DFT results

[DFT-r2SCAN] hexagonal LaRu3Ga2 [#191]: calculated VBM–CBM gap = 0.00 eV
[DFT-r2SCAN] tetragonal Ag2HgGeTe4 [#82]: ρ = 6.41 g/cm^3, cohesion energy = 2.52 eV/atom
[r²SCAN+rVV10] GaTaCl6 [R3]: ρ = 3.53 g/cm^3, cohesion energy = 3.85 eV/atom
[DFT-r2SCAN] monoclinic MgCr3S4 [#15]: magnetic moment = 0.00 μB per atom
[DFT-r2SCAN] orthorhombic AgPbCuMn2Te4 [#36]: maximum altermagnetic splitting ΔE_max = 0.35 eV, average altermagnetic spin splitting = 0.035 eV, energy of the lowest non-altermagnetic order relative to the lowest altermagnetic order = 0.3 meV per magnetic atom
[HSE06 with spin-orbit coupling] PbFCl-type lead fluoroiodide: calculated VBM–CBM gap = 2.23 eV
[r²SCAN+U] cubic K2LiCrF6 [#225]: formation energy per atom = -3.18 eV/atom
[r²SCAN+U] orthorhombic Pb2FeTaO6 (lead iron tantalate) [#38]: formation energy per atom = -2.11 eV/atom
[r²SCAN+rVV10] monoclinic K2PtBi2 [#14]: calculated VBM–CBM gap = 0.18 eV
[DFT-PBE] monoclinic MnScO3 [#14]: ρ = 4.56 g/cm^3, energy relative to competing phases = 65 meV/atom, cohesion energy = 6.03 eV/atom [observed: MnScO3 (hexagonal, LuMnO3 type, P63cm): density 4.48 g/cm³ (X-ray)]
[r²SCAN+U] Ca2CoRuO6 [P21/c]: formation energy per atom = -2.13 eV/atom
[r²SCAN0] trigonal Rb2SnF6 (rubidium hexafluorostannate) [#164]: calculated VBM–CBM gap = 9.50 eV